Calculated properties

compound  system  method  remark  result
initially bare α-MoO3(010), after adsorbing 0.8 HCl per nm²  reaction HCl(g) → HCl(surface, split or whole), 1.29 nm² cell  RPBE//r²SCAN+rVV10  not checked against measurements; the slab may be too thin  mean energy of reaction for building up this coverage from zero 0.14 eV
Sc in place of one Al atom 4.7 Å below the Al-terminated θ-CuAl2(001) surface  -  BEEF-vdW on rescaled rev-vdW-DF2 geometries  the same calculation in rev-vdW-DF2 missed its lab check on pure metals  Sc_Al defect formation energy with chemical potentials from solid Sc and solid Al -0.79 eV
the aqueous half-reaction [WOCl(OH)2(H2O)2] + H⁺ + e⁻ ⇌ [WCl(OH)3(H2O)2]  -  r²SCAN-D4/SMD//B3LYP-D4 with 12 explicit outer waters  the method's mean absolute error on like measurements is 0.30 V  standard reduction potential vs. SHE -0.81 V
Ru(chd)(CO)3 adsorbed on Ru/Si-terminated CsCl-type RuSi(110) precovered with 12.9 Si per nm²  1.7 nm² cell, chd: 1,3-cyclohexadiene  rev-vdW-DF2  this method missed its lab check on clean surfaces; the clean surface was searched harder than the layer; it binds differently on the clean surface  coverage-induced change in adsorption energy from the clean surface (positive if weaker) 1.12 eV
amorphous gallium-zinc oxide (2:1 Ga:Zn)  Ga atom (with a share of the trapped electrons; neighbours O at 1.88, 1.89 and 2.01 Å; nearest metal Zn at 2.39 Å; 3.34 Å from the defect) at interstitial H (charge -1; as a hydroxyl; nearest metals Ga at 2.5 Å, Zn at 2.6 Å, Ga at 2.7 Å, Zn at 2.7 Å and Zn at 2.9 Å)  LAK ΔSCF on r²SCAN geometries  not checked against measurements; a learned potential made the glass; metals trap two of the electrons; includes a lasting rearrangement of the glass; without the cell's charged background, about 0.2 eV higher per unit of positive charge  Ga 2p binding energy relative to the average for gallium in the defect-free film -0.87 eV
an extra Ag atom in amorphous Al2O3  mean over cells' lowest sites  PBEsol on r²SCAN geometries  not checked against measurements; a learned potential made the glass  (2+/+) level relative to the valence band maximum 0.14 eV; (+/-) level relative to the valence band maximum 2.68 eV
α-cristobalite SiO2 cut along the (101) plane and hydroxylated to 4.9 Q³ Si–OH groups per nm²  etch step (*CH2)Si(CH3)3 + H2O(g) → *CH3 + Si(CH3)3(OH)(g) (H2O breaking the last Si-C back bond), in-plane cell area of 1.63 nm²  RPBE//r²SCAN+rVV10  r2SCAN+rVV10 missed its lab check on barriers  forward barrier from the adsorbed state 2.22 eV; energy of the transition state with respect to the infinitely separated reactants 1.97 eV; E(TS) − E(adsorbed products) 3.02 eV
the aqueous cleavage of the Zr-O bond of Zr(OH)3-OZr(OH)3 (a cluster model of ZrO2) by H3PO4  1 further explicit water, etchant at 1 mol/L, a path on which the metal first binds the new group  ωB97M-V/SMD//B3LYP-D4  this method missed its lab check; the metal has fewer neighbors than in many solids, so may react far more easily than its film; the metal may hold too few waters; ωB97M-V's barriers on metals are below measured ones; forms with a further bridge, which can be much lower, were left out  gas-phase electronic contribution to the activation free energy at 25 °C 84.4 kJ mol⁻¹; solvation contribution to the Gibbs free energy of activation (implicit solvent, 25 °C) -36.0 kJ mol⁻¹; vibrational zero-point term in the activation Gibbs energy at T = 25 °C 1.1 kJ mol⁻¹; thermal enthalpy correction to ΔG‡ (excluding ZPE) at 25 °C -7.6 kJ mol⁻¹; −TΔS‡ at 25 °C 16.7 kJ mol⁻¹